DFT results

When the added Ga atom (originally bonded to 6 F) carrying 3 NMe2 (the surface has 3 F fewer) on GaF3(01-12) with one added GaF3 unit (2.01 nm² cell) is calculated with r2SCAN+rVV10, the Bader charge of the Ga atom is 1.86 e, the total ligand charge from Bader analysis is -1.33 e, the Δz(Ga), outward positive is 0.26 angstrom, the shortest bond length between the Ga atom and the surface is 2.01 angstrom and the Nb(Ga–surface), remaining is 2.